First-principles data

We ran r2SCAN on ThHf2N3 (No. 164) and found that its theoretical density is 13.19 g/cm³, its decomposition energy (negative if stable) is 16 meV per atom, its E_coh is 7.34 eV per atom and its density of states at the Fermi level is 0.28 per eV per atom. When MgPtIn (No. 216) is calculated with r2SCAN, the theoretical density is 8.79 g/cm³, the decomposition energy (negative if stable) is 13 meV per atom, the E_coh is 3.94 eV per atom and the density of states at the Fermi level is 0.43 per eV per atom.